DFT results

formula, space group, system, functional, remark, density of states within about 0.4 eV of the Fermi level [states/eV per atom], spin polarisation near the Fermi level [%], net spin moment of the cell [μB], largest spin moment on one atom [μB]
quadruple perovskite YFe4Cu3O12, Im-3, "neutral Va_Cu, 40-atom cell", r2SCAN+rVV10, doubtful, 0.227, 12.29, 26.57, 3.204